Computed values

Task: estimate the MACE-MPA-0 (machine-learned potential) result for LiZrRhSn (space group F-43m).
Answer: longitudinal wave speed cL in a polycrystal 5.266 km/s, transverse wave speed cT in a polycrystalline solid 2.783 km/s and Debye temperature from elastic wave velocities 362.1 K

Q: What does PBEsol+DMFT give for CrB2 (space group #166)?
A: The highest long-lived on-site d-electron moment in the paramagnetic (PM) phase is 0.179 μ_B, the largest unscreened (instantaneous) d-shell local moment is 1.860 μ_B and the ratio of the quasiparticle effective mass to the band mass is 1.212.

Q: What does DFT (r2SCAN) give for PdIr3GeSi3 (space group #146)?
A: The theoretical density is 12.65 g cm⁻³, the mean nearest-neighbor separation is 2.486 Å, the cell parameter a is 6.752 Å, the cell length c is 8.376 Å and the Ir-site bond length averaged over the 13 nearest neighbours is 2.762 Å.

Q: What does LAK give for Ir4Cu3Al (space group #139) (remark: doubtful: it includes the strain energy of another functional's geometry)?
A: The ΔEf is -0.1 eV atom⁻¹.

Q: What does HISS give for FeCoSi (space group #62) (at 5 GPa) (remark: doubtful: the run may have ended in a false, metastable or unconverged electronic or spin state)?
A: The density of states within about 0.4 eV of the Fermi energy is 0.261 states/eV per atom, the near-EF spin polarization is -29.18 % and the largest local spin magnetic moment μ_spin is 2.855 μ_B.

Q: What does revTPSS give for SrPtH4 (space group #71) (+1.12% shear strain between [001] and [100])?
A: The orientationally averaged effective hole mass (harmonic average) is 0.480 m₀, the strain energy is 0.062 meV per atom and the σ_shear is 0.158 GPa.

Q: What does DFT-PBEsol give for Pt2Pd3Ni3 (space group #47)?
A: The lowest optical phonon frequency at Γ (imaginary shown as negative) is 90.11 1/cm.

Q: What does DFT (r2SCAN) give for ZnAs2 (space group #98)?
A: The total energy with respect to the P-3m1 structure is -254.4 meV per atom.

Task: estimate the r2SCAN+rVV10 result for SrPdIn3Ga (space group #8) (-1.5% uniaxial strain along [010]).
Answer: density of states within about 0.4 eV of the Fermi energy 0.367 states/eV per atom

Task: estimate the ωB97X result for Pb3HgTe4 (space group P-1) (P-1 order) (remark: doubtful: it includes the strain energy of another functional's geometry).
Answer: energy relative to the C2/m ordering -15.11 meV per atom

Q: What does vdW-DF2 give for TiIrCoCu (space group #216)?
A: The net spin moment is 0.1 μB per atom.

Q: What does mBEEF give for KAcFeH6 (space group #156) (remark: doubtful: it relaxed to a cell whose proportions differ from the given one's by over 8%)?
A: The electron band mass is 1.34 m₀.

Q: What does WC give for Sr2CoNbO6 (space group #225) (remark: doubtful)?
A: The electron band mass is 0.51 m₀.

Task: estimate the DFT (r2SCAN) result for HgZn4S2Te3 (space group Cm) (-2.25% biaxial strain in the (001) plane).
Answer: atomic volume 25 Å³/atom

Task: estimate the DFT (r2SCAN) result for In2NSb (space group R3m).
Answer: density of states within about 0.2 eV of the Fermi energy 0.277 states/eV per atom and avg. Fermi velocity vF 5.129 10⁵ m/s

Q: What does rVV10 give for C6H6F8O6 (space group #15) (at 3 GPa)?
A: The longest C bond length in the first coordination shell is 1.381 Å and the ΔV/V is -12.31 %.

Task: estimate the DFT-PBEsol result for USn (space group #221).
Answer: net spin moment 1.6 μB per atom

Q: What does MS2 give for K3WO4F (space group P-43m) (remark: doubtful)?
A: The orientationally averaged effective hole mass (harmonic average) is 6.397 m₀.

Q: What does WC give for Ba5P2OSe (space group #123)?
A: The electron band mass is 0.27 m₀.

Task: estimate the PET-MAD-S 1.6 (machine-learned potential) result for SrPb4Se4S (space group Immm) (-3% biaxial strain in the (100) plane).
Answer: strain energy 15.51 meV per atom and mean in-plane stress σ∥ (positive = tensile) -2.987 GPa

Task: estimate the r2SCAN+SOC result for Hf2VC2N (space group #44) (on the lattice of Hf2NbC2N).
Answer: density of states within about 0.2 eV of the Fermi energy 0.432 states/eV per atom

Q: What does MACE-MPA-0 (machine-learned potential) give for Hf2MoWO10 (space group #6) (+1% biaxial strain in the (001) plane, other dimensions held)?
A: The strain energy is 3.059 meV per atom and the mean in-plane stress σ∥ (positive = tensile) is 3.533 GPa.

Q: What does DFT (r2SCAN) give for AgIn (space group #191)?
A: The density of states within about 0.2 eV of the Fermi energy is 0.338 states/eV per atom.

Task: estimate the HSE06@PBE result for MgCd2S3 (space group P3m1).
Answer: theoretical direct band gap 2.547 eV